DFT results

1. aqueous [W(OH)3(H2O)3]⁺ ion, distorted octahedral, triplet: ωB97M-V/SMD//B3LYP-D4 with no outer waters lowest W–hydroxide bond order (Wiberg) 0.75, WBI_max(W–OH) 0.86, lowest W–OH2 Wiberg bond index 0.27, largest W–water Wiberg bond order 0.38